| formula | space group | functional | result |
|---|---|---|---|
| K2CdP2O7 | C2/c | r²SCAN | minimum P–O interatomic distance 1.51 Å; minimum Cd–O interatomic distance 2.28 Å; minimum K–O interatomic distance 2.68 Å |
| Tl2PbMo2O8 | R-3m | r²SCAN | minimum Mo–O interatomic distance 1.74 Å; minimum Pb–O interatomic distance 2.61 Å; minimum Tl–O interatomic distance 2.63 Å |
| Sc8MgIr2 | C2/m | r²SCAN | minimum Sc–Ir interatomic distance 2.66 Å; minimum Sc–Mg interatomic distance 3.02 Å |
| IrBiP | P21/c | r²SCAN | minimum Ir–P interatomic distance 2.34 Å; minimum Bi–P interatomic distance 2.67 Å |
| V5Cr4Al | P4/mmm | r²SCAN | minimum V–Cr interatomic distance 2.48 Å; minimum V–Al interatomic distance 2.68 Å |
| Na2MnSiO4(CO3) | P21/m | r2SCAN+U | minimum C–O interatomic distance 1.23 Å; minimum Si–O interatomic distance 1.62 Å; minimum Mn–O interatomic distance 1.86 Å; minimum Na–O interatomic distance 2.25 Å |
| Mn2Co | C2/m | r²SCAN | shortest Co–Co bond length 2.50 Å; minimum Mn–Co interatomic distance 2.50 Å |
| Pa2H2SeS | P-3m1 | r²SCAN | minimum Pa–H interatomic distance 2.22 Å; minimum Pa–S interatomic distance 2.85 Å; minimum H–Se interatomic distance 2.97 Å |
| KCaAsO4·8H2O | Amm2 | r2SCAN+rVV10 | minimum H–O interatomic distance 0.98 Å; minimum As–O interatomic distance 1.69 Å; minimum Ca–O interatomic distance 2.44 Å; minimum K–O interatomic distance 2.72 Å |
| K2MnSn3O8 | R3m | r2SCAN+U | minimum Sn–O interatomic distance 2.07 Å; minimum Mn–O interatomic distance 2.10 Å; minimum K–O interatomic distance 2.58 Å |
| ordered K0.2Na0.8H | C2/m | r²SCAN | minimum Na–H interatomic distance 2.33 Å; minimum K–H interatomic distance 2.64 Å |
| NaTlFeCl5 | C2/c | r2SCAN+U+rVV10 | minimum Fe–Cl interatomic distance 2.21 Å; minimum Na–Cl interatomic distance 2.55 Å; minimum Tl–Cl interatomic distance 2.83 Å |